[vdW-DF-cx] trigonal BiTeF (space group P3m1): E_f = -1.18 eV per atom
[DFT-PBEsol] MgPd2Cd3 (space group P6/mmm): bulk modulus = 90 GPa
[HSEsol] HfZrRu2Sb2 (space group P-4m2): calculated energy gap = 0.00 eV
[DFT (LDA)] orthorhombic Sn2SSe (space group Pmn21): Γ-point frequency of the computational cell's topmost phonon branch = 249.6 1/cm